DFT results

When Sn2TiY3N2 (#156) is calculated with rev-vdW-DF2 (remark: doubtful: it includes the strain energy of another functional's geometry), the enthalpy of formation is -1.23 eV atom⁻¹.
When Mo3VS7Se (#156) is calculated with HSE06+D3(BJ), the average volume per atom is 16.8 Å3/atom.